When an Al_{Ti} center in Si2 Ti1 in #63 is calculated with r2SCAN (remark: not checked against measurements), the formation energy relative to that of Al's most stable site (extreme Ti-rich limit, where a native defect costs no energy) is 4.08 eV, the formation energy relative to that of Al's most stable site (extreme Si-rich limit, where a native defect costs no energy) is 0.43 eV and the formation energy relative to that of Al's most stable site (chemical potentials midway between their two extremes) is 2.25 eV.
We ran RPBE on an Al_{Nb} center in Nb1 Si2 in #180 (remark: not checked against measurements) and found that its formation energy relative to that of Al's most stable site (extreme Nb-rich limit, where a native defect costs no energy) is 4.78 eV, its formation energy relative to that of Al's most stable site (extreme Si-rich limit, where a native defect costs no energy) is 0.00 eV and its formation energy relative to that of Al's most stable site (chemical potentials midway between their two extremes) is 1.63 eV.
When an Al_{Zr} center in Si2 Zr1 in #63 is calculated with RPBE (remark: not checked against measurements), the formation energy relative to that of Al's most stable site (extreme Zr-rich limit, where a native defect costs no energy) is 4.23 eV, the formation energy relative to that of Al's most stable site (extreme Si-rich limit, where a native defect costs no energy) is 0.00 eV and the formation energy relative to that of Al's most stable site (chemical potentials midway between their two extremes) is 2.02 eV.
We ran r2SCAN on an Al_{Si} center in Si1 Ti1 in #62 (remark: not checked against measurements) and found that its formation energy relative to that of Al's most stable site (extreme Ti-rich limit, where a native defect costs no energy) is 0.00 eV, its formation energy relative to that of Al's most stable site (extreme Si-rich limit, where a native defect costs no energy) is 2.27 eV and its formation energy relative to that of Al's most stable site (chemical potentials midway between their two extremes) is 0.00 eV.